DFT results

compound	space group	functional	energy of mixing ΔE_mix (reference states: NaBr and KBr, both in space group Fm-3m) [meV/atom]
K3NaBr4	Pm-3m	PET-OMAD-S (machine-learned potential)	23.16